O-covered Rh–Tc–Rh(111) surface by PET-MAD (a learned potential) → adsorption energy E_ads of O at 1/4 monolayer -2.53 eV, differential O chemisorption energy (1/4 → 1/2 ML) -2.00 eV, differential O chemisorption energy (1/2 → 1 ML) -0.972 eV, ν_⊥(O) at 1/4 ML 474 1/cm
chemisorbed O on 1 ML Tc/Ru(0001) by r2SCAN (VASP, four layers) → adsorption energy E_ads of O at 1/4 monolayer -3.84 eV, differential O chemisorption energy (1/4 → 1/2 ML) -3.48 eV, differential O chemisorption energy (1/2 → 1 ML) -3.08 eV, work function change at 1/4 ML 0.15 eV, ν_⊥(O) at 1/4 ML 534 1/cm